When the Σ7(321)[-111] symmetric tilt GB of CsCl-type NiAl with S replacing Al (1.09 at/nm² of solute) is calculated with PBEsol (remark: not checked against measurements), the segregation energy at the most favourable site relative to the corresponding bulk NiAl site, negative if bound is -1.02 eV.